Computed values

Crystal & System & Functional & Remark & Result \\
\hline
Hf(NEtMe)4 adsorbed on Si(100)-(2×1), with one OH and one H on each dimer, and every OH on the same side of the row & 0.42 intact molecules per nm² & HSE06-D3//r2SCAN+rVV10 & not checked against measurements; at best metastable, as a reacted form is lower in r2SCAN+rVV10 & adsorption energy, defined as E(adsorbate/surface) − E(surface) − E(free adsorbate) -1.10 eV \\
amorphous HfO$_2$ with 6.7 OH per 100 Å² of surface & reaction Si(nPr)(OMe)3 → Si(nPr)(OMe)2* + OMe* (with further changes of bonds; Si(nPr)(OMe)3 = trimethoxy(propyl)silane), in-plane cell area 1.19 nm², pressure of the gas 10 Pa & transition-state theory on rev-vdW-DF2//r2SCAN+rVV10 & this method missed its lab check on sticking probabilities; a lower path may exist; one patch of a glass that a learned potential made; with estimated vibrations & log10 of the rate constant from the adsorbed state in s⁻¹ at 250 °C 3.5 \\
clean Ru(0001) & reaction Hf(NMe2)4 → Hf(NMe2)3* + NMe2* (Hf(NMe2)4 = tetrakis(dimethylamido)hafnium) at a full inhibitor layer of butanal (bound by butanal → C4H7O* + ½ H2; 3.8 per nm²), in-plane cell area 1.57 nm², pressure of the gas 10 Pa & transition-state theory on r2SCAN+rVV10 & not checked against measurements; the inhibitors move aside, over an unknown barrier; with estimated vibrations & lg(A/s⁻¹) for the forward reaction of the adsorbed reactant, T = 250 °C 8.6; log10 of the rate constant from the adsorbed state in s⁻¹ at 250 °C -13.0 \\
Cl/Si$_{0.5}$Ge$_{0.5}$(100)-(2×1) (one Cl per dimer atom) + 19.6 O(ads) per nm² & reaction H2O(g) → O(surface) + H2(g), simulation cell with a 1.23 nm² cross-section parallel to the surface & RPBE//r2SCAN+rVV10 & r2SCAN+rVV10 missed its lab check on metals; a rebuilt layer, which a real surface needn't reach; one random arrangement of the alloy & average ΔE of reaction over the coverage range from zero to the present coverage -0.95 eV \\
free-standing monolayer 1H-MoS$_2$ at 6% biaxial tension with two S vacancies, one in each face and as close as possible, plus one adsorbed Ag atom & - & HSE06+rVV10 on r2SCAN+rVV10 geometries & not checked against measurements; leaving the opening costs more & activation energy for penetration of the sheet from the site where it lands 0.36 eV \\
α-In2Se3-type monolayer of In2Se3 in its polar form & the polar form is taken with its fourfold metal below and sixfold above, in an applied vertical field D/ε0, positive upward, atoms held fixed, steps are vacuum above minus below, without the applied field's own drop & r2SCAN+rVV10 & not checked against measurements & electrostatic potential difference at -2 V/nm (above minus below, excluding the applied field's own drop) -3038.7 mV; electrostatic potential difference at -1 V/nm (above minus below, excluding the applied field's own drop) -2200.7 mV; electrostatic potential difference at -0.4 V/nm (above minus below, excluding the applied field's own drop) -1697.9 mV; electrostatic potential difference at 0 V/nm (above minus below, excluding the applied field's own drop) -1362.6 mV; electrostatic potential difference at 0.4 V/nm (above minus below, excluding the applied field's own drop) -1027.4 mV; electrostatic potential difference at 1 V/nm (above minus below, excluding the applied field's own drop) -524.3 mV \\
second transition state in the aqueous cleavage of the Hf-O bond of Hf(OH)3-OAl(OH)2(H2O) (a cluster model of doped or mixed HfO2) by HCl & 3 further explicit waters, etchant at 1 mol/L, its parts already together, a path on which the metal first binds the new group; at this point: Hf-O breaks & ωB97M-V/SMD//B3LYP-D4 & - & Hf-O Wiberg bond order (bond to the leaving group) 0.10; intrinsic atomic orbital partial charge on the central hafnium atom 1.66 e; leaving O atom charge (IAO) -0.91 e \\
reaction Rh(cod)(Cp)* → Rh(cyclo[CH2CH2CHCHCH2CHCHCH])(Cp)* + H* on Rh(111) & cod: 1,5-cyclooctadiene & harmonic transition-state theory on r2SCAN+rVV10//rev-vdW-DF2 & the same calculation in rev-vdW-DF2 missed its lab check on barriers; a bond is so stretched that an adsorbate may be little more than its pieces; the slab's lower magnetic state isn't used & log10(k$_{rev}$/s⁻¹) at 300 °C, per site at unit coverages -10.5 \\
InGaZnO$_4$ in the amorphous phase & O atom (of a hydroxyl; neighbours Zn at 1.97 Å (which has 4 O), Zn at 2.10 Å (5 O), In at 2.18 Å (6 O); H at 0.993 Å; 0.99 Å from the defect) at interstitial H (charge -1; as a hydroxyl; nearest metals Zn at 2.4 Å, Zn at 2.5 Å, Zn at 2.6 Å, In at 2.6 Å and Ga at 2.8 Å) & HSE06 ΔSCF on r2SCAN geometries & a learned potential made the glass; it may ionize in a larger cell; metals trap two of the electrons, and in HSE06 such forms are almost never as stable as charge +1; without the cell's charged background, about 0.2 eV higher per unit of positive charge & O 1s core-level binding energy shift relative to the O average in the defect-free film 1.44 eV \\
isolated neutral Co–Hg diatomic system & lowest-energy electronic solution found, classical scattering integral over the repulsive part of the pair potential, energy as E$_{CM}$ & scalar-relativistic MP2 & not checked against measurements; less sure, as one determinant describes the pair poorly; far from CCSD(T), as second order isn't enough & σ$_{MT}$(E = 100 eV) 4.63 Å²; σ$_{MT}$(E = 300 eV) 2.91 Å² \\
second transition state for In–P bond cleavage in InCl$_2$(H$_2$O)-PH$_2$ (InP cluster model) by HCl in aqueous solution & 3 further explicit waters, etchant at 1 mol/L, its parts already together, a path on which the metal first binds the new group; at this point: H transfer & B3LYP-D4/C-PCM & - & In(central)–P(leaving) bond length 2.531 Å; absolute value of the imaginary frequency 932 cm⁻¹ \\
the gas-phase reaction [Ga(SH)3]2 → 2 Ga(SH)3 & - & ωB97M(2)//PBE0-D3(BJ) & not checked against measurements & ΔH$_{diss}$(298 K) 90.6 kJ/mol \\